When a (1 1 0)-oriented surface of zinc-blende aluminium phosphide (17.5 Å film) is calculated with HSE06@PBE, the computed minimum vertical band gap is 2.327 eV. As measured, bulk AlP (F-43m) has a smallest direct gap of 3.55 eV (300 K).
We ran HSE06@PBE on a (0 1 0)-oriented surface of AlGaS₃ in #12 (3.6 Å film) and found that its computed minimum vertical band gap is 2.551 eV.